compound	space group	method	magnetic moment per atom [μB/atom]
CoPtGe2	#11	r2SCAN	0.0